Calculated properties

* MnRh2Al (Fm-3m): r2SCAN meta-GGA minimum optical phonon frequency ω$_{min}$ at the Γ point (imaginary modes negative) 198.2 1/cm
* Cu₂CoSiS₄ (I4̄2m): r2SCAN meta-GGA (remark: not the ground state) minimum optical phonon frequency ω$_{min}$ at the Γ point (imaginary modes negative) 92.48 1/cm
* Ti$_{4}$RhCu$_{3}$ (P4mm): MACE-MPA-0 (machine-learned potential) minimum optical phonon frequency ω$_{min}$ at the Γ point (imaginary modes negative) 46.83 1/cm
* Hf$_{2}$Si (I4/mcm), uniaxial strain ∥ [110]: -2%: HSE06 hybrid DFT minimum optical phonon frequency ω$_{min}$ at the Γ point (imaginary modes negative) 100.0 1/cm
* GeH3Cl (Cmc21), at 6 GPa: PET-OMat-S+D3(BJ) (machine-learned potential) minimum optical phonon frequency ω$_{min}$ at the Γ point (imaginary modes negative) 75.64 1/cm
* CrIrSe (Cmcm): HSE06+D3(BJ) minimum optical phonon frequency ω$_{min}$ at the Γ point (imaginary modes negative) 96.09 1/cm
* MgRhPdZn (F$\bar{4}$3m): DFT-LDA minimum optical phonon frequency ω$_{min}$ at the Γ point (imaginary modes negative) 167.6 1/cm
* HfNbN (Cmmm): PET-OMAD-S (machine-learned potential) minimum optical phonon frequency ω$_{min}$ at the Γ point (imaginary modes negative) -87.58 1/cm